Calculated properties

Formula  Space group  System  expt.  Theory  Remark  Result
NbWO4  Cmmm  -  -  DFT-PBE  -  elastic Debye temperature θ_D 567.5 K
InGa3N4  P3m1  neutral Ga vacancy (site 3 of 3), 32-atom cell  -  DFT-r2SCAN  -  mean radial displacement of the defect's first coordination shell (positive outward) 0.225 Å; maximum host-atom displacement 0.225 Å
Zr3PtS4Te4  Pm  Cl substituting for S (site 1 of 4), 1 in 8  -  rVV10  -  substitution energy E_sub -0.45 eV
B1 SrS  -  -  -  DFT-r2SCAN  -  hole effective mass (harmonic mean over directions) 0.558 m0
ordered Zr0.5Ti0.5Si  Pmn21, No. 31  (100)-oriented surface, 5.6 Å thin film  -  WC  -  DOS within ~0.2 eV of E_F 0.547 states/eV per atom
TaNO  C2/m, No. 12  (001)-oriented surface, 6.4 Å thin film  -  DFT-PBEsol  -  mean nearest-neighbor separation 1.931 Å; vertical distance between the film's topmost and bottommost nuclei 4.717 Å; minimum interatomic distance 1.870 Å
In2Ga2AlP5  Cm  -  -  PET-OMat-S (machine-learned potential)  -  enthalpy of formation -0.37 eV atom⁻¹
tetragonal rutile VO2  -  (001)-oriented surface, 7.0 Å thin film  -  PBE+D2  doubtful: it includes the strain energy of another functional's geometry  surface energy γ 1.54 J m⁻²
PbSnSe2  R-3m, No. 166  -  -  PET-OMat-S (machine-learned potential)  -  enthalpy of formation -0.50 eV atom⁻¹
YPb2TaO6  Amm2, No. 38  -  -  DFT-PBE  -  softest optical mode frequency at q = 0 (negative if unstable) 44.85 cm⁻¹
rock-salt MgO  -  neutral point defect V_Mg, 32-atom supercell  undoped MgO (Fm-3m): band gap 7.8 eV (direct)  SCAN  -  computed widest DOS gap near the Fermi level E_F 5.594 eV; computed E_LUMO − E_HOMO 0.000 eV
Ga4Sb3P  P-43m  Te substituting for Sb, 16.7% Te  -  SCAN  doubtful  DOS within ~0.4 eV of E_F 0.196 states/eV per atom